First-principles data

- rhombohedral chromium(III) chloride, ultrathin sheet, 2L: DFT (LDA) CBM depth below vacuum 5.17 eV